Simulation summary

Within DFT-r2SCAN, MoSrF6 (C2/m) (remark: doubtful: it includes the strain energy of another functional's geometry) is found to have a formation energy per atom of -3.3 eV per atom.